HfZrCu [#123] was studied in PBEsol, where its c-axis resistivity–mean free path product equals 26.59 10⁻¹⁶ Ω m², its ν_VRH equals 0.306, its longitudinal wave velocity of the polycrystalline aggregate equals 4.454 km/s, its transverse elastic wave velocity in the polycrystal equals 2.353 km/s and its Debye temperature from elastic constants equals 296.8 K. Within r2SCAN, CuTiGe [#139] is found to have a c-axis resistivity–mean free path product of 22.41 10⁻¹⁶ Ω m². Within PBEsol, SrLaSi₄ [#119] is found to have a c-axis resistivity–mean free path product of 24.48 10⁻¹⁶ Ω m². Within r2SCAN, Ca₃CuSn₂ [#123] is found to have a c-axis resistivity–mean free path product of 39.15 10⁻¹⁶ Ω m².